First-principles data

| compound | space group | case | functional | remark | initial-state O 1s binding-energy shift from the perfect crystal (one atom 3.1 Å from the defect's centre) [eV] | initial-state O 1s binding-energy shift from the perfect crystal (one atom 3.2 Å from the defect's centre) [eV] | initial-state O 1s binding-energy shift from the perfect crystal (one atom 3.3 Å from the defect's centre) [eV] | initial-state O 1s binding-energy shift from the perfect crystal (one atom 3.4 Å from the defect's centre) [eV] | initial-state O 1s binding-energy shift from the perfect crystal (one atom 3.5 Å from the defect's centre) [eV] | initial-state O 1s binding-energy shift from the perfect crystal (one atom 4.7 Å from the defect's centre) [eV] |
|---|---|---|---|---|---|---|---|---|---|---|
| HfZrO4 | Pc | F on O's site next to La on Zr's site, polar orthorhombic phase, Hf and Zr in alternate (001) planes, charge 0, on the O site with 2 Zr at 2.04 to 2.16 Å and 1 Hf at 2.13 Å | r²SCAN | such values missed their lab check | -0.29 | 0.03 | 0.02 | -0.03 | -0.14 | 0.20 |